First-principles data

DFT (PBE) run on K₂NaLiAu₄S₄ (Imm2) finished: highest Γ-point phonon frequency of the simulation cell = 344.0 cm⁻¹
DFT (PBEsol) run on TaMo3S8, sheet finished: highest Γ-point phonon frequency of the simulation cell = 428.6 cm⁻¹
DFT (PBEsol) run on NaBaBi (P6̄2m) finished: highest Γ-point phonon frequency of the simulation cell = 170.9 cm⁻¹
DFT (PBE) run on HfZrSe₆, 2D sheet finished: highest Γ-point phonon frequency of the simulation cell = 290.7 cm⁻¹, E_mix (reference: ZrSe₃ and HfSe₃ sheets of the same type) = 0.395 meV atom⁻¹